First-principles data

* Ga-doped monoclinic Hf0.5Zr0.5O2 (P21/c) with Ga on 12.5% of cation sites and charge-compensating vacancies on 3.12% of O sites, clamped to the polar phase's (001) plane at 0% biaxial strain, in its own lowest orientation, one quasi-random Hf14Zr14Ga4O62 cell: HSE06 on r2SCAN+rVV10 geometries (remark: not checked against measurements) relative energy with respect to the ferroelectric Pca2_1 film -44.3 meV per formula unit